Calculated properties

When NbTiMoTe6 in P3m1 is calculated with rev-vdW-DF2, the formation energy from the elements is -0.39 eV atom⁻¹.
We ran hybrid DFT (HSE06) on CoNiGa2 in P4/mmm (P4/mmm order with 11% unlike pairs) (remark: doubtful: it includes the strain energy of another functional's geometry) and found that its formation energy from the elements is -0.31 eV atom⁻¹.
When monoclinic PdIrCo2 in P21/m is calculated with DFT (r2SCAN), the formation energy from the elements is 0.07 eV atom⁻¹.
When Hf2TaPtS8 in P3m1 is calculated with rVV10, the formation energy from the elements is -1.23 eV atom⁻¹.